First-principles data

| Compound | Space group | Case | Method | Remark | Result |
|---|---|---|---|---|---|
| orthorhombic zirconium pentatelluride | No. 63 | free-standing 2D crystal, thickness of 2 layers | DFT (LDA) | doubtful | cleavage energy 0.16 J m⁻² |
| tetragonal Cd2SeS | No. 115 | - | DFT (r2SCAN) | - | density 5.138 g/cm^3; mean nearest-neighbour distance 2.582 Å; mean nearest-neighbour (NN) distance of sulfur for a coordination number of 4 2.562 Å; mean nearest-neighbour (NN) distance of selenium for a coordination number of 4 2.644 Å |
| WGeSi | Cmcm | (110) surface, 12.1 Å film | DFT-PBEsol | - | work function 4.64 eV |
| orthorhombic NbW4 (010) | No. 69 | film thickness 4.5 Å | DFT-PBE | - | work function 4.24 eV |
| InGaAlP3 | P3m1 | (11-20) surface, 8.0 Å film | DFT-PBE | - | mean nearest-neighbour distance 2.389 Å; geometric slab thickness excluding atomic radii 6.844 Å; minimum distance between any two atoms 2.339 Å |
| α-zirconium monosilicide | No. 62 | - | DFT-PBEsol | - | electronic density of states near the Fermi level (within about 0.4 eV) 0.310 states/eV per atom |
| monoclinic sodium nickel oxide (100) | - | film thickness 5.0 Å | DFT-PBEsol | - | surface energy per unit area 0.79 J m⁻² |
| cubic SnGe | No. 216 | - | DFT (LDA) | - | compression modulus 56 GPa |